Computed values

[SevenNet-l3i5 (machine-learned potential)] NiPt7Cu in Imm2: V/N = 15 Å³/atom
[DFT-PBEsol] magnesium fluoride, (110) slab, approx. thickness 10 Å, Cl instead of the outermost F: IP = 6.5 eV
[DFT-r2SCAN] MoNiB2 (molybdenum nickel boride) in Pnma, neutral point defect V_Ni, pure-element reservoirs, 32-atom supercell: ΔEf = 1.6 eV
[TM] BaCaCdAs2 in Cmc21, (100) surface, 4.4 Å film: IP = 2.6 eV
[DFT-HSE06] HgGaSbTe(11-20) surface in R3m, 6.6 Å thick film: electron affinity χ = 4.4 eV
[DFT-r2SCAN] VWMoRu intermetallic in F-43m, (110)-oriented surface, 8.7 Å thick film: mean NN distance = 2.569 Å, height difference between the highest and lowest nuclei in the film = 6.428 Å, shortest nearest-neighbor distance = 2.506 Å
[DFT-HSE06] vanadyl molybdate in P4/n (remark: doubtful): net magnetic moment μ = 0.1 μ_B/atom
[TM] Pt5Al3 intermetallic in Pbam, point defect Au_Pt (next to 5 Al and 7 Pt), substituted fraction x = 1/20: density of states N(E) averaged over approximately EF ± 0.4 eV = 0.312 states/eV per atom
[PET-OMat-S (machine-learned potential)] HfZr3Ir2Ga6 intermetallic in R3m: V/N = 17 Å³/atom
[DFT-r2SCAN] YCuAl intermetallic in P31m, point defect Pb_Al, substituted fraction x = 1/9: lattice parameter a = 7.096 Å, unit-cell edge length c = 3.996 Å, mean dopant–neighbour distance over the 12 closest atoms = 3.056 Å, relative change in volume per atom = 1.612 %
[DFT-r2SCAN] tantalum pentoxide in Pmmn, point defect Ce_Ta, dopant: Ce, 12.5% (remark: doubtful: the moment doesn't fit the electron count, so bands are partly filled on this k-mesh): cell spin magnetic moment = 0.876 μB, maximum atom-resolved spin moment = 0.122 μB
[DFT-HSE06] InGa2Sb3 (indium gallium antimonide) in Cmc2_1, (110)-oriented surface, 8.6 Å thick film: calculated minimum direct band gap = 1.704 eV
[LDA+U] FeGe11N12O6 in P1: maximum atom-resolved spin moment = 3.621 μB
[DFT-r2SCAN] YbHCl in P4/nmm: c44 = 41.14 GPa, Hill-averaged Poisson ratio = 0.235, polycrystalline longitudinal sound velocity = 3.575 km/s, isotropic aggregate VS = 2.103 km/s, θD^el = 274.4 K
[DFT-PBEsol] Li4SSe in P4/mmm: lattice parameter a = 4.123 Å, unit-cell edge length c = 5.846 Å, density = 2.320 g cm⁻³, mean NN distance = 2.508 Å, shortest nearest-neighbor distance = 2.498 Å
[DFT-HSE06] Ba3Ta2O7 (barium tantalum oxide) in I4/mmm, neutral point defect V_Ta, 24-site supercell: density of states N(E) averaged over approximately EF ± 0.4 eV = 0.287 states/eV per atom